crystal & space group & system & functional & remark & result \\
\hline
CuNi & - & film with its surfaces parallel to the (001) planes, ~12 Å thick, outermost Cu replaced by Ru & mBEEF & - & net moment 0.6 μB/atom \\
AgCu4(110) surface & #129 & 7.6 Å thick film & r2SCAN meta-GGA & doubtful: this method may have relaxed the cell to another structure than the given one & work function 4.6 eV \\
Al3NiRh2 & #164 & Va_Rh[0] center, calculated in a cell of 36 atoms & r2SCAN meta-GGA & - & density of states within about 0.4 eV of the Fermi level 0.449 states/eV per atom \\
Na2UO3 & C2/m & (010) surface, 5.1 Å film & HISS & - & calculated band gap 1.2 eV \\
MgTe3Zn2 & #119 & F_i[0] center, 30-atom cell, chemical potentials of the pure elements & DFT (PBEsol) & - & defect formation energy -2.8 eV \\
cubic HfO7V2 & #205 & Ge_O center (next to 2 V), substituted fraction x = 1/28 & optB88-vdW & doubtful: it includes the strain energy of another functional's geometry & substitution energy 6.7 eV \\
Cd3Mg2Se5 & #8 & Sb_Se center (site 1 of 5), substituted fraction x = 1/15 & r2SCAN meta-GGA & - & calculated widest gap near the Fermi level 0.809 eV; calculated gap between filled and empty levels 0.257 eV \\
Ca3Pd2Sn3 & P-1 & neutral Sn vacancy (3-fold site), 32-atom cell, from the pure elements & r2SCAN meta-GGA & - & defect formation energy 2.2 eV \\